When matlockite-type BiBrO is calculated with r²SCAN+rVV10, the avg. on-site spring constant k of Bi is 150 N/m, the avg. on-site spring constant k of O is 139 N/m and the avg. on-site spring constant k of Br is 52 N/m.
When CuFeSe2 (P-42m) is calculated with DFT (r2SCAN), the avg. on-site spring constant k of Cu is 68 N/m, the avg. on-site spring constant k of Fe is 144 N/m and the avg. on-site spring constant k of Se is 125 N/m.
We ran r²SCAN+rVV10 on AlCs6Sb3 (P2_1/m) and found that its avg. on-site spring constant k of Cs is 25 N/m, its avg. on-site spring constant k of Al is 105 N/m and its avg. on-site spring constant k of Sb is 61 N/m.
We ran DFT (r2SCAN) on K2C2O4·H2O (C2/c) and found that its avg. on-site spring constant k of K is 42 N/m, its avg. on-site spring constant k of H is 253 N/m, its avg. on-site spring constant k of C is 853 N/m and its avg. on-site spring constant k of O is 428 N/m.
When Li6N4W (P4_2/nmc) is calculated with DFT (r2SCAN), the avg. on-site spring constant k of Li is 81 N/m, the avg. on-site spring constant k of W is 825 N/m and the avg. on-site spring constant k of N is 260 N/m.
We ran r²SCAN+U on B3BiNiO7 (Aem2) and found that its avg. on-site spring constant k of Bi is 199 N/m, its avg. on-site spring constant k of Ni is 249 N/m, its avg. on-site spring constant k of B is 470 N/m and its avg. on-site spring constant k of O is 352 N/m.
We ran DFT (r2SCAN) on 2H-CSi (P6_3mc) and found that its avg. on-site spring constant k of Si is 420 N/m and its avg. on-site spring constant k of C is 405 N/m.
When CoScTe (F-43m) is calculated with DFT (r2SCAN), the avg. on-site spring constant k of Co is 133 N/m, the avg. on-site spring constant k of Sc is 147 N/m and the avg. on-site spring constant k of Te is 182 N/m.
When Ag2GeMgSe4 (I-4) is calculated with r²SCAN+rVV10, the avg. on-site spring constant k of Ag is 49 N/m, the avg. on-site spring constant k of Mg is 98 N/m, the avg. on-site spring constant k of Ge is 205 N/m and the avg. on-site spring constant k of Se is 125 N/m.
We ran DFT (r2SCAN) on AgF4Sr (I4/mcm) and found that its avg. on-site spring constant k of Ag is 225 N/m, its avg. on-site spring constant k of Sr is 132 N/m and its avg. on-site spring constant k of F is 87 N/m.
We ran DFT (r2SCAN) on K2O3Te (P-3) and found that its avg. on-site spring constant k of K is 41 N/m, its avg. on-site spring constant k of Te is 551 N/m and its avg. on-site spring constant k of O is 188 N/m.
We ran DFT (r2SCAN) on YCu2Si2 (I4/mmm) and found that its avg. on-site spring constant k of Y is 122 N/m, its avg. on-site spring constant k of Cu is 105 N/m and its avg. on-site spring constant k of Si is 177 N/m.